Computed values

amorphous-phase InGaZnO4, O atom (neighbours Ga at 1.94 Å (which has 5 O), In at 2.28 Å (6 O), In at 2.33 Å (5 O), Zn at 2.34 Å (5 O), In at 2.43 Å (6 O)), quenched sample no. 6, free of defects; r²SCAN (remark: not checked against measurements; a learned potential made the glass); ΔE_B(O 1s, initial state) with respect to the pristine-film O average 0.09 eV